DFT results

Crystal & System & Functional & Remark & C_Q (e²qQ/h) of ¹⁷O [MHz] \\
\hline
amorphous In-Ga-Zn oxide (In:Ga:Zn = 3:1:1) & O atom (bonded to 3 In and 1 Ga at 2.00 to 2.32 Å), defect-free, quenched sample 6 & LAK on r²SCAN geometries & such values missed their lab check; a learned potential made the glass & 2.24 \\
amorphous oxide of In and Ga in the atomic ratio 1:2 & O atom (bonded to 2 In and 1 Ga at 1.81 to 2.35 Å), defect-free, quenched sample 7 & r²SCAN with semicore states & such values missed their lab check; a learned potential made the glass; the sign means little, as η is near 1 & 4.64 \\